compound; symmetry; case; experiment; theory; remark; surface energy [J/m²]
NaBa2RuO6; Fm-3m; (110) surface, 11.6 Å film; -; SevenNet-l3i5 (machine-learned potential); -; 0.58
(0001)-oriented Ti2TaMo2 surface; #166; 4.6 Å film; -; r²SCAN; -; 2.33
TlFeBr3; Pnma; (010) surface, 7.6 Å film; -; HISS; doubtful: it includes the strain energy of another functional's geometry; 0.14
(110)-oriented Ti3Co2 surface; #123; 6.2 Å film; -; r²SCAN; doubtful; 2.16
(11-20)-oriented Hf3ZrBi2As2 surface; #156; 9.8 Å film; -; HSE06; doubtful: it includes the strain energy of another functional's geometry; 1.40
(100)-oriented ZrCuSi2 surface; #129; 7.4 Å film; -; GGA-PBEsol; -; 2.13
(010)-oriented RuCo2Ni2Al5 surface; #38; 4.0 Å film; -; PET-OMat-S (machine-learned potential); -; 1.96
Mn2Fe2Co; Fmmm; (010) surface, 3.9 Å film; -; SOGGA; doubtful: it includes the strain energy of another functional's geometry; 2.94
ZnTe; P63mc; (10-10) surface, 11.1 Å film; ZnTe (F-43m): surface energy 0.56 J/m² ((110) face, fracture energy, fracture experiments); GGA-PBEsol; -; 0.39
(110)-oriented ZrPtZn2 surface; #216; 4.5 Å film; -; r²SCAN; -; 1.51
(100)-oriented WRhNi6 surface; #139; 5.5 Å film; -; LDA; doubtful: it includes the strain energy of another functional's geometry; 3.21
(100)-oriented Mg2Ir2Si surface; #127; 9.1 Å film; -; MACE-MPA-0 (machine-learned potential); -; 1.70
(001)-oriented ZrPdSb surface; #62; 4.0 Å film; -; HISS; doubtful: it includes the strain energy of another functional's geometry; 1.66
(10-11)-oriented Co2AgSn4 surface; #166; 7.1 Å film; -; LDA; doubtful: it includes the strain energy of another functional's geometry; 1.15
(100)-oriented NiAuSn3 surface; #14; 13.1 Å film; -; LDA; doubtful: it includes the strain energy of another functional's geometry; 0.75
(11-20)-oriented InGa4N2As3 surface; #160; 3.7 Å film; -; HSEsol; doubtful: it includes the strain energy of another functional's geometry; 0.11
Ta3TiC2Sn2; P3m1; (11-20) surface, 6.4 Å film; -; HSE06; doubtful: it includes the strain energy of another functional's geometry; 2.16
NbSi; P213; (001) surface, 10.0 Å film; -; HSE06; doubtful: it includes the strain energy of another functional's geometry; 2.13
(110)-oriented Ag9Cu surface; #123; 8.1 Å film; -; MS0; doubtful: it includes the strain energy of another functional's geometry; 1.01
Cu4MnSe4; I-42m; (001) surface, 5.6 Å film; -; PET-OMat-S (machine-learned potential); -; 0.53
(11-20)-oriented RuNi2Cu surface; #160; 7.7 Å film; -; PET-OMat-S (machine-learned potential); -; 2.19
ScBiO3; P21/c; (001) surface, 11.3 Å film; -; MACE-MPA-0 (machine-learned potential); -; 0.39
(10-10)-oriented YAgAl4Ge2 surface; #166; 4.9 Å film; -; GGA-PBEsol; -; 1.20
(110)-oriented YZn4Ga2 surface; #65; 3.9 Å film; -; r²SCAN; -; 1.21
(010)-oriented WIrRh surface; #11; 10.8 Å film; -; HSE06; doubtful: it includes the strain energy of another functional's geometry; 2.88
(11-20)-oriented Mg4IrPtIn2 surface; #187; 6.9 Å film; -; r²SCAN; -; 1.08
(11-20)-oriented MgZn3S3Se surface; #156; 7.8 Å film; -; PET-MAD-S 1.6+D3(BJ) (machine-learned potential); -; 0.64
(110)-oriented Ti5Pd3 surface; #123; 4.1 Å film; -; vdW-DF2; doubtful: it includes the strain energy of another functional's geometry; 1.69
Hf2Sn; I4/mmm; (001) surface, 14.4 Å film; -; mBEEF; -; 2.66
K2PbSSe; P21/m; (010) surface, 10.8 Å film; -; LDA; doubtful: it includes the strain energy of another functional's geometry; 0.28
Fe3Co3Pt2Ni2; P4mm; (110) surface, 3.9 Å film; -; GGA-PBEsol; -; 2.43
(100)-oriented YNiGe2 surface; #63; 8.1 Å film; -; HSE03; doubtful: it includes the strain energy of another functional's geometry; 1.34